When ThGeSe in I4/mmm is calculated with r2SCAN + SOC (remark: The undoped crystal's own electrons and holes change the coefficient by 10 μV/K or more up to 10²¹ per cm³ at 300 K, up to 10²¹ at 600 K and up to 10²¹ at 900 K, and the second set's often at heavier doping and lower temperature too. Those values hang on the overlap, and on giving electrons and holes the same relaxation time. r2SCAN can close a real gap), the undoped electrical conductivity over relaxation time at room temperature is 210 ×10¹⁸ per Ω m s, the undoped electrical conductivity over relaxation time at 600 K is 220 ×10¹⁸ per Ω m s and the undoped electrical conductivity over relaxation time at 900 K is 250 ×10¹⁸ per Ω m s.
When Li$_{2}$C$_{2}$N$_{8}$·2H$_{2}$O in P-1 (evaluated at temperature T = 300 K) is calculated with r2SCAN+rVV10, the ω at 50% κ$_{ph}$ accumulation is 63 cm^-1 and the ω at 90% κ$_{ph}$ accumulation is 140 cm^-1.
When MgInCrS$_{4}$ in Imma is calculated with HSE06 hybrid DFT, the optical dielectric constant is 6.01, the index of refraction (n) is 2.45, the n$_{max}$ − n$_{min}$ is 0.116, the optical reflectivity at photon energies below E$_{g}$ is 0.177 and the electronic polarizability is 21.6 Å³ per formula unit.
We ran r2SCAN+U on Ti$_{2}$V(PO$_{4}$)$_{3}$ in R-3c (remark: has imaginary modes; without LO-TO splitting) and found that its highest-frequency Γ mode without LO–TO splitting is 1075 cm^-1.
When BiGaGeO$_{5}$ in C2/c is calculated with r2SCAN meta-GGA, the calculated smallest direct band-gap energy E$_{g}$,dir is 3.10 eV and the calculated fundamental gap including spin–orbit effects is 2.67 eV.
We ran r2SCAN+rVV10 on AgCuHgGeSe$_{4}$ in I-4 and found that its mean on-site force constant Φ$_{ii}$ of Ag is 57 N/m, its mean on-site force constant Φ$_{ii}$ of Cu is 72 N/m, its mean on-site force constant Φ$_{ii}$ of Hg is 58 N/m, its mean on-site force constant Φ$_{ii}$ of Ge is 184 N/m and its mean on-site force constant Φ$_{ii}$ of Se is 126 N/m.
We ran r2SCAN+rVV10 on TlBr in Cmcm and found that its average frequency weighted by the Tl partial VDOS is 43 cm^-1 and its average frequency weighted by the Br partial VDOS is 75 cm^-1.
We ran HSE06 + SOC on SrCa$_{2}$SbN in P4/mmm and found that its 600 K intrinsic carrier concentration is 5e+15 per cm³ and its 900 K intrinsic carrier concentration is 1.7e+17 per cm³.
We ran HSE06 + SOC on holes in HgCdTe2 in Cm and found that its Seebeck coefficient at 600 K and a carrier concentration of 1e+18 cm⁻³ is 492 μV/K, its Seebeck coefficient at 600 K and a carrier concentration of 1e+19 cm⁻³ is 341 μV/K, its Seebeck coefficient at 600 K and a carrier concentration of 1e+20 cm⁻³ is 161 μV/K and its Seebeck coefficient at 600 K and a carrier concentration of 1e+21 cm⁻³ is 52 μV/K.
When NH4LiPO3F in P21/c is calculated with HSE06 hybrid DFT, the optical dielectric constant is 2.28, the index of refraction (n) is 1.51, the n$_{max}$ − n$_{min}$ is 0.034, the optical reflectivity at photon energies below E$_{g}$ is 0.041 and the electronic polarizability is 6.78 Å³ per formula unit.
When AgCrP$_{2}$Se$_{6}$ in C2 is calculated with r2SCAN+rVV10, the energy above the convex hull is 0.0 meV atom⁻¹, the E$_{coh}$ is 3.38 eV per atom and the calculated density is 4.96 g/cc.
When holes in Al$_{2}$CTe in I-42d is calculated with r2SCAN + SOC (remark: The undoped crystal's own electrons and holes change the coefficient by 10 μV/K or more up to 10¹⁸ per cm³ at 900 K, and the second set's often at heavier doping and lower temperature too. Those values hang on the gap, and on giving electrons and holes the same relaxation time. r2SCAN usually makes a gap too narrow. HSE06 gives these bands a gap of 1.26 eV), the Seebeck coefficient at 600 K and a carrier concentration of 1e+18 cm⁻³ is 699 μV/K, the Seebeck coefficient at 600 K and a carrier concentration of 1e+19 cm⁻³ is 501 μV/K, the Seebeck coefficient at 600 K and a carrier concentration of 1e+20 cm⁻³ is 310 μV/K and the Seebeck coefficient at 600 K and a carrier concentration of 1e+21 cm⁻³ is 139 μV/K.
We ran HSE06 + SOC on electron transport in α-PbO2-type ZnF$_{2}$ and found that its maximum PF/τ at room temperature is 2.8 ×10¹⁰ W/(m K² s), its maximum PF/τ at 600 K is 7.9 ×10¹⁰ W/(m K² s) and its maximum PF/τ at 900 K is 14 ×10¹⁰ W/(m K² s).
When holes in ordered MgSn$_{0.5}$Si$_{0.5}$As$_{2}$ in I-4 is calculated with HSE06 + SOC, the Seebeck coefficient at room temperature and a carrier concentration of 1e+18 cm⁻³ is 481 μV/K, the Seebeck coefficient at room temperature and a carrier concentration of 1e+19 cm⁻³ is 296 μV/K, the Seebeck coefficient at room temperature and a carrier concentration of 1e+20 cm⁻³ is 149 μV/K and the Seebeck coefficient at room temperature and a carrier concentration of 1e+21 cm⁻³ is 53 μV/K.
We ran PBEsol + SOC on Mg$_{2}$Tl in P-62m and found that its SC transition temperature (mu star = 0.10) is 1.1 K and its SC transition temperature (mu star = 0.16) is 0.38 K.
We ran r2SCAN+U on CaNiCoF$_{6}$ in P4$_{2}$nm and found that its constant-volume specific heat (Cv, 298 K) is 0.709 J g⁻¹ K⁻¹.